Calculated properties

compound  system  functional  remark  result
gas-phase reaction NH3 + SiH(OSiH3)3 → H2 + Si(NH2)(OSiH3)3  second reactant: a molecular model of a hydride; surface modeled: silica  PBE0-D3(BJ)//ωB97X-D3(BJ)  not checked against measurements  molar reaction enthalpy Δ_rH at T = 298 K -59.8 kJ/mol
Re(0001) with 3.8×10¹⁴ cm⁻² F adsorbed on the terrace  etch step *ReF + *F → ReF2(g) (the Re is an adatom, and takes F from the terrace), 1.05 nm² supercell  rev-vdW-DF2//r²SCAN+rVV10  not checked against measurements; the open-shell product is less sure  reaction energy to the separated products 5.40 eV; desorption energy of the gaseous reaction product 5.70 eV; ΔE_des of the volatile product from its most stable adsorbed configuration located 5.82 eV
low-cristobalite SiO2(101) with 4.9 single silanol groups per square nanometre  reaction O-SiH(NMe2)2* + NH3 → O-SiH(NH2)(NMe2)* + HNMe2 (co-reactant's ligand exchange; following O-H* + SiH(NMe2)3 → O-SiH(NMe2)2* + HNMe2; the grafted Si is bonded to one O of the surface), 1.63 nm² supercell  r²SCAN+rVV10  -  zero-point correction to E_ads before reaction 0.11 eV; ZPE correction to the reaction energy, separated reactants → separated products 0.07 eV
HF adsorbed at 0.6 nm⁻² on fluorinated bixbyite In2O3(111) bearing 3.4 bridge-bonded F per nm²  1.78 nm² supercell  r²SCAN+rVV10  from a provisional projection  mean F-In ICOHP for added F bonded to 3 In -2.07 eV; mean fluorine–indium bond order (ICOBI) for added fluorine bound to 3 In 0.23
Si at the coincidence interface of Rh(111) with two sheets of graphene  one solute atom per 0.81 nm², matched at 13:16 surface cells, rotated by 13.9°, graphene strained by -1.6% and -1.6%  r²SCAN+rVV10  the same calculation in r2SCAN missed its lab check; an idealized interface, with no sites tried inside the graphene; the host has moments that may be an artifact  solute-induced change in the work of separation per solute atom in the Rice-Wang model, solute on the Rh side after fracture (negative = embrittling) -0.04 eV; segregation-induced change in ideal work of fracture per unit area, solute ending up on the Rh fracture surface -0.01 J/m²
the gas-phase reaction AsCl2(OEt) → AsCl2 + OEt  -  a collision-limit estimate on ωB97M(2)//PBE0-D3(BJ)  not checked against measurements  log10(k∞,max/s⁻¹) at 200 °C -15.4; log10(k∞,max/s⁻¹) at 300 °C -9.2; log10(k∞,max/s⁻¹) at 400 °C -4.9
Ce-substituted Hf0.5Zr0.5O2 (monoclinic, P21/c) with a Ce cation fraction of 6.25%  coherent with the (001) plane of the polar phase at -3% biaxial strain, in its own most stable orientation, one SQS supercell (Hf15Zr15Ce2O64)  PBEsol  not checked against measurements  calculated band-gap energy (counting any defect levels) 2.38 eV
non-crystalline InGaZnO4 carrying 6.9 OH per nm² of surface  surface Ga atom (bonded to 4 O, and to F of the adsorbate; 1.5 Å below the adsorbate-free surface's top heavy atom) beside reacted F2 (split into F (on Ga and Zn) and F (on Ga)), adsorbate coverage of 0.86 per nm²  r²SCAN ΔSCF on r²SCAN+rVV10 geometries  its lab check passed, but had no case like this; one small patch, and a learned potential made the glass; the surface is metastable, as it has a lower form; its calibration, in a metal, may not carry over; other products may be lower  Ga 2p3/2 core ionization energy (relative to the vacuum level of the surface with no adsorbate, calibrated using one experimental peak) 1122.60 eV